Formula  System  Method  Remark  IR band intensity per simulation cell (sum over both field directions parallel to the surface) [km/mol]
Q³ α-cristobalite SiO₂(101) surface (4.9 SiOH nm⁻²)  band of the rock of CH3 bonded to Si (mixed with the antisymmetric Si-C stretch of CH3 bonded to Si; the 2nd highest in wavenumber of 3 such; 2 modes per cell) at the reacting site before the step O-SiMe3* + Al2Me6 → O-Al2Me5* + SiMe4 (earlier: SiMe3(NMe2) binds at O-H and loses NMe2 as HNMe2), computational cell 1.6 nm² in area  PBEsol  not checked against measurements; rough, from few k-points  75